Computed values

At the r2SCAN level, orthorhombic La2TiO5 shows a mass density of 5.44 g/cm³, an energy relative to competing phases of -24 meV atom⁻¹ and an energy of cohesion of 7.02 eV per atom. Measurements on it find a density of 5500 kg/m³, or 5.5 g/cm³.